First-principles data

a-InGaZnO4 with 6.9 surface OH sites per nm², band of the O-H stretch of weakly hydrogen-bonded OH bonded to Ga (one mode per cell) at the reacting site before the step O-H* + TiCl4 → O-TiCl3* + HCl, cell area 1.2 nm² | rev-vdW-DF2 (remark: one small patch, and a learned potential made the glass) | mean bond distance of the stretching bonds 0.974 Å
Si(110) slab with H atoms on the remaining surface sites, band of the Si-H stretch of SiH bonded to three Si (4 modes per cell) beside the reacting site before the step SnCl4(g) → SnCl3* + Cl* (at two bonded surface atoms (bare Si and bare Si)), cell area 1.3 nm² | r2SCAN+rVV10 | mean bond distance of the stretching bonds 1.495 Å | Cartesian spring constant between the bonded atoms along the internuclear axis 15.8 eV/Å²
adsorbate-free Mo(110), band of the symmetric C-H stretch of CH3 bonded to C (one mode per cell) at the reacting site after the step ZnEt2 → ZnEt* + Et*, cell area 1.1 nm² | r2SCAN+rVV10 (remark: the product may have lower forms) | mean bond distance of the stretching bonds 1.098 Å | Cartesian spring constant between the bonded atoms along the internuclear axis 28.3 eV/Å²
OH-terminated α-cristobalite SiO2(101) with 4.9 single Si-OH groups per nm², band of the Hf-H stretch of HfH bonded to two Cl and two O (one mode per cell) at the reacting site after the step O-HfCl3* + H2 → O-HfHCl2* + HCl (earlier: HfCl4 binds at O-H and loses Cl as HCl), cell area 1.6 nm² | PBEsol (remark: the product may have lower forms) | mean bond distance of the stretching bonds 1.876 Å
4H-SiC(0001), with one OH on each top Si atom, band of the O-H stretch of weakly hydrogen-bonded OH bonded to Hf and Si (one mode per cell) at the reacting site after the step O-H* + HfCl4 → O-HfCl3* + HCl, 1.0 nm² cell | rev-vdW-DF2 (remark: an idealized termination; the product may have lower forms) | mean bond distance of the stretching bonds 0.988 Å
β-Si3N4(0001) (NH2: 6.0 nm⁻², NH: 6.0 nm⁻²), band of the antisymmetric N-H stretch of NH2 bonded to Hf and N (one mode per cell) at the reacting site after the step N-HfCl3* + N2H4 → N-HfCl2(NHNH2)* + HCl (earlier: HfCl4 binds at N-H and loses Cl as HCl), cell area 1.5 nm² | rev-vdW-DF2 (remark: the product may have lower forms) | mean bond distance of the stretching bonds 1.026 Å
a-HfO2 with 6.7 surface OH sites per nm², band of the O-H stretch of OH bonded to Hf (one mode per cell) at the reacting site before the step O-H* + MoO2Cl2 → O-MoO2Cl* + HCl, cell area 1.2 nm² | rev-vdW-DF2 (remark: one small patch, and a learned potential made the glass) | mean bond distance of the stretching bonds 0.969 Å
fluorinated β-Ga2O3(010), with 2.9 terminal F and 8.7 bridging F per nm², band of the antisymmetric Ga-F stretch of F bonded to two Ga (4 modes per cell), cell area 1.4 nm² | PBEsol | mean bond distance of the stretching bonds 1.852 Å
Ru(0001), with a quarter layer of O in hcp hollows (2×2), band of the antisymmetric C-H stretch of CH3 bonded to N (the highest in wavenumber of 3 such; 9 modes per cell) at the reacting site after the step Hf(NMe2)4 → Hf(NMe2)3* + NMe2*, 1.0 nm² cell | rev-vdW-DF2 (remark: the product may have lower forms) | mean bond distance of the stretching bonds 1.102 Å
hydroxylated α-Al2O3(0001) (15.3 bridging OH/nm²), band of the Mo-F stretch of F bonded to Mo (the higher in wavenumber of 2 such; one mode per cell) at the reacting site after the step O-H* + MoF6 → O-MoF5* + HF, cell area 1.4 nm² | r2SCAN+rVV10 (remark: the product may have lower forms) | mean bond distance of the stretching bonds 1.871 Å | Cartesian spring constant between the bonded atoms along the internuclear axis 20.5 eV/Å² | relative weight of the specified vibration in the band 77 %
adsorbate-free Al(111), band of the Mo-C stretch of C bonded to Mo and O (one mode per cell) at the reacting site after the step Mo(CO)6 → Mo(CO)5* + CO*, cell area 1.1 nm² | PBEsol (remark: the product may have lower forms) | mean bond distance of the stretching bonds 2.018 Å
hexagonal-phase La2O3(0001), bare, band of the Mo-Cl stretch of Cl bonded to Mo (mixed with the La-O stretch of O bonded to La and Mo; one mode per cell) at the reacting site after the step MoO2Cl2 → MoO2Cl* + Cl*, cell area 1.2 nm² | PBEsol (remark: the product may have lower forms) | mean bond distance of the stretching bonds 2.286 Å
Ge(100)-(2×1) with 0.5 ML OH and 0.5 ML H (one of each on every dimer, OH all on one side of the row), band of the Hf-N stretch of N bonded to two C and Hf (mixed with the N-C stretch of CH2 bonded to C and N; the 2nd highest in wavenumber of 3 such; one mode per cell) at the reacting site after the step O-H* + Hf(NEtMe)4 → O-Hf(NEtMe)3* + HNEtMe, cell area 1.3 nm² | PBEsol (remark: the product may have lower forms) | mean bond distance of the stretching bonds 2.049 Å
GaN(10-10) surface with each top-layer Ga capped by one NH2 and each top-layer N by one H, band of the antisymmetric Si-C stretch of CH3 bonded to Si (mixed with the rock of CH3 bonded to Si; 2 modes per cell) at the reacting site after the step N-H* + SiMe3(NMe2) → N-SiMe3* + HNMe2, cell area 1.0 nm² | r2SCAN+rVV10 (remark: the product may have lower forms) | mean bond distance of the stretching bonds 1.876 Å | Cartesian spring constant between the bonded atoms along the internuclear axis 14.2 eV/Å² | relative weight of the specified vibration in the band 60 %
adsorbate-free W(110), band of the Mo-O stretch of O bonded to Mo and W (mixed with the W-O stretch of O bonded to Mo and W; one mode per cell) at the reacting site before the step MoO2Cl* → MoO2* + Cl* (earlier: MoO2Cl2 dissociates at its bond to Cl), cell area 1.1 nm² | rev-vdW-DF2 (remark: other bonds also changed, which the equation doesn't show) | mean bond distance of the stretching bonds 1.876 Å
AlN(10-10) surface with each top-layer Al capped by one NH2 and each top-layer N by one H, band of the N-C stretch of CH2 bonded to C and N (mixed with the N-C stretch of CH3 bonded to N; 2 modes per cell) at the reacting site after the step N-H* + Hf(NEtMe)4 → N-Hf(NEtMe)3* + HNEtMe, cell area 0.9 nm² | PBEsol (remark: the product may have lower forms) | mean bond distance of the stretching bonds 1.450 Å